Simulation summary

1. DyScSb (space group P4/nmm): r2SCAN+rVV10 Sb NQCC (absolute value) 37.9 MHz, highest pure quadrupole resonance frequency of antimony 11.4 MHz
2. AcZnPa2N5 (space group I4/mcm): r²SCAN volume per atom 14.1 Å^3/atom
3. NaOs(PO4)2 (space group C2/m): HSE06 calculated minimum direct energy gap 2.34 eV
4. TiAg2 (space group P6/mmm): r²SCAN C_abs/V of a small sphere in water (400–700 nm) 21 μm²/μm³, C_abs/V of a small sphere in water (700–1350 nm) 3.7 μm²/μm³